Task: estimate the r2SCAN+rVV10 result for bilayer TaCo2Te2.
Answer: normal stiffness 54.5 GPa/nm, shear stiffness 13.7 GPa/nm and gap between the layers' outermost nuclei 3.54 Å

Q: What does r2SCAN+rVV10 give for bilayer VAgP2S6?
A: The normal stiffness is 48.9 GPa/nm, the shear stiffness is 11.6 GPa/nm and the gap between the layers' outermost nuclei is 2.82 Å.

Task: estimate the r2SCAN+rVV10 result for bilayer Nb2Se.
Answer: normal stiffness 75.9 GPa/nm, shear stiffness 31.9 GPa/nm and gap between the layers' outermost nuclei 2.77 Å

Q: What does r2SCAN+rVV10 give for bilayer GePSe?
A: The normal stiffness is 42.4 GPa/nm, the shear stiffness is 19.6 GPa/nm and the gap between the layers' outermost nuclei is 2.58 Å.

Q: What does r2SCAN+rVV10 give for bilayer CoI2 (remark: this method failed a lab check: normal stiffness)?
A: The normal stiffness is 37.8 GPa/nm.

Task: estimate the r2SCAN+rVV10 result for bilayer NbTe2.
Answer: normal stiffness 75.6 GPa/nm, shear stiffness 29.8 GPa/nm and gap between the layers' outermost nuclei 2.69 Å

Q: What does r2SCAN+rVV10 give for bilayer As2O3 (remark: this method failed a lab check: normal stiffness)?
A: The normal stiffness is 62.5 GPa/nm.

Task: estimate the r2SCAN+rVV10 result for bilayer Li2TeO3 (remark: this method failed a lab check: normal stiffness).
Answer: normal stiffness 48.5 GPa/nm

Task: estimate the r2SCAN+rVV10 result for bilayer ZrTe.
Answer: normal stiffness 66.2 GPa/nm, shear stiffness 39.4 GPa/nm and gap between the layers' outermost nuclei 2.89 Å

Task: estimate the r2SCAN+rVV10 result for bilayer SbI3 (remark: this method failed a lab check: normal stiffness).
Answer: normal stiffness 33.2 GPa/nm

Q: What does r2SCAN+rVV10 give for bilayer MoMnTeO6 (remark: this method failed a lab check: normal stiffness)?
A: The normal stiffness is 115 GPa/nm.

Task: estimate the r2SCAN+rVV10 result for bilayer HfNCl (remark: this method failed a lab check: normal stiffness).
Answer: normal stiffness 49.9 GPa/nm

Q: What does r2SCAN+rVV10 give for bilayer TaTe4Br?
A: The normal stiffness is 47.3 GPa/nm, the shear stiffness is 12.0 GPa/nm and the gap between the layers' outermost nuclei is 2.15 Å.

Q: What does r2SCAN+rVV10 give for bilayer NiC4N2H8O4 (remark: this method failed a lab check: normal stiffness)?
A: The normal stiffness is 144 GPa/nm.

Task: estimate the r2SCAN+rVV10 result for bilayer Al2Te3.
Answer: normal stiffness 37.6 GPa/nm, shear stiffness 8.88 GPa/nm and gap between the layers' outermost nuclei 2.91 Å

Q: What does r2SCAN+rVV10 give for bilayer ZrNCl (remark: this method failed a lab check: normal stiffness)?
A: The normal stiffness is 48.8 GPa/nm.

Task: estimate the r2SCAN+rVV10 result for bilayer Pb5S2I6 (remark: this method failed a lab check: normal stiffness).
Answer: normal stiffness 55.2 GPa/nm

Q: What does r2SCAN+rVV10 give for bilayer TaNiTe3?
A: The normal stiffness is 52.1 GPa/nm, the shear stiffness is 22.5 GPa/nm and the gap between the layers' outermost nuclei is 2.56 Å.

Q: What does r2SCAN+rVV10 give for bilayer La2TeI2 (remark: this method failed a lab check: normal stiffness)?
A: The normal stiffness is 28.5 GPa/nm.